We ran r²SCAN+rVV10 on Cl2PtSe2 (space group C2/m, no. 12) and found that its per-atom electron population of the occupied Pt(5d) states is 8.3, its normalized first moment of the occupied Pt 5d projected density of states about the VBM is -4.04 eV, its per-atom electron population of the occupied Se(4p) states is 4.0, its normalized first moment of the occupied Se 4p projected density of states about the VBM is -3.72 eV, its per-atom electron population of the occupied Cl(3p) states is 5.4 and its normalized first moment of the occupied Cl 3p projected density of states about the VBM is -2.51 eV. We ran r²SCAN+rVV10 on Rb2CdZn2S4 (space group C2/m) and found that its per-atom electron population of the occupied Rb(4p) states is 6.0, its normalized first moment of the occupied Rb 4p projected density of states about the VBM is -10.74 eV, its per-atom electron population of the occupied Cd(4d) states is 10, its normalized first moment of the occupied Cd 4d projected density of states about the VBM is -7.85 eV, its per-atom electron population of the occupied Zn(3d) states is 10 and its normalized first moment of the occupied Zn 3d projected density of states about the VBM is -6.38 eV.